Calculated properties

We ran PBEsol on CsNaCdO2 (space group C2/m, No. 12) and found that its mean atomic volume is 19.2 Å³/atom.
When Co6CuRuAl4 (space group I4mm) is calculated with HSE06 (remark: doubtful: it relaxed to a cell whose proportions differ from the given one's by over 8%), the net magnetic moment μ is 0.92 μB/atom.
When BaPt2In2 (space group I4/mmm, No. 139) (at 3 GPa) is calculated with LDA, the DOS within ~0.2 eV of EF is 0.574 states/eV per atom.
When CuHg2BS4 (space group I-4, No. 82) is calculated with r2SCAN, the effective mass of electrons is 0.10 m0.